{"compound": "AlGaInP₃", "space_group": "P3m1, #156", "system": "P3m1 chemical order, 0% hetero-pairs", "method": "PBE+D3(BJ)", "remark": "doubtful: it includes the strain energy of another functional's geometry", "ΔE relative to the P3m1 ordered structure (33% unlike pairs) [meV atom⁻¹]": -0.728}
{"compound": "Ga2AlN3", "space_group": "P3m1", "system": "P3m1 order with 17% unlike pairs", "method": "PW91", "remark": "doubtful: it includes the strain energy of another functional's geometry", "ΔE relative to the P3m1 ordered structure (33% unlike pairs) [meV atom⁻¹]": -0.036}